Calculated properties

HISS+SOC predicts that LaAlSi<sub>2</sub>(11-20) (P-3m1) (8.3-Å-thick slab) has a work function φ of 3.43 eV. r2SCAN+rVV10 predicts that W<sub>4</sub>Ni<sub>3</sub>(010) (Cm) (5.3-Å-thick slab) (remark: doubtful: the cells may differ in a second way, such as a distortion that only some of them made, so their differences needn't come from the stated change) has an average DOS within approximately ±0.2 eV of the Fermi level of 0.945 states/eV per atom. MS0 gives a neutral vacancy on the Pt sublattice (site 3 of 4) in Nb<sub>2</sub>CrPt<sub>9</sub> (P4/mmm) (24-atom host supercell, chemical potentials taken from the elemental phases) (remark: doubtful: it includes the strain energy of another functional's geometry) an E<sub>form</sub> of 2.34 eV. r2SCAN+rVV10 predicts that the (100) surface of Ni3Cu7 (C2/m) (12.4 Å film) has a work function φ of 4.42 eV. DFT (PBEsol) gives MnSn<sub>2</sub> (I4/mcm) an average DOS within approximately ±0.4 eV of the Fermi level of 0.604 states/eV per atom, a degree of spin polarisation around E<sub>F</sub> of -28.38 % and a maximum local spin moment of 2.267 μ_B. In the lab, it shows an ordered moment of 2.36 μB (CuAl2 (C16) type, for Mn, 77 K, neutron diffraction). MACE-MPA-0 (machine-learned potential) gives Zr4TiN5 (I4/m) (remark: without LO-TO splitting) a top zone-centre optical mode of 496 cm-1. HLE17 gives La<sub>2</sub>YPt<sub>4</sub>Ga<sub>3</sub> (C222) (remark: doubtful: the average over energy may be far from the value at the Fermi level itself, and can even change the other way) an average DOS within approximately ±0.4 eV of the Fermi level of 1.205 states/eV per atom. r2SCAN meta-GGA predicts that SrHfIr2Al (I-4m2) has an atomic volume of 20.8 A^3/atom. r2SCAN meta-GGA predicts that Ag3TeSe3F (R3m) has a hole effective mass m<sub>h</sub>* harmonically averaged over directions of 0.579 m0 and a median energy of optical excitations of 3.835 eV. HSE12s gives Mo<sub>3</sub>B<sub>4</sub> (Immm) a calculated bandgap of 0.00 eV. SevenNet-l3i5 (machine-learned potential) predicts that Hg substituting for Cd (site 2 of 2) in Mg<sub>3</sub>Cd<sub>3</sub>Zn<sub>2</sub>Se<sub>8</sub> (P-4) (sublattice concentration 1/6) has a ΔE<sub>sub</sub> of 0.90 eV. LDA+SOC gives the (100) surface of Mn5Co (Cmmm) (3.5 Å film) a work function φ of 4.20 eV. PBEsol+D3 gives GaBSi<sub>4</sub>P<sub>2</sub> (I-4) a highest zone-center phonon frequency of the computed cell of 681.7 cm-1. WC predicts that TaRuAu(110) (I4mm) (7.0-Å-thick slab) (remark: doubtful: it includes the strain energy of another functional's geometry) has a surface energy γ of 2.04 J/m2. r2SCAN meta-GGA gives TaNbRu<sub>3</sub>Co<sub>3</sub> (P-4m2) a cell length a of 3.768 angstrom and a lattice constant c of 7.440 angstrom. r2SCAN+D3(BJ) predicts that Hf<sub>2</sub>ZrS<sub>3</sub>Se<sub>3</sub> (P31m) has an E<sub>form</sub> of -1.72 eV atom⁻¹.